compound, method, d(Al–Cl) in the adsorbate [Å]
Al(C2H5)Cl adsorbed on Al/Cu-terminated θ-CuAl2(101), rev-vdW-DF2, 2.26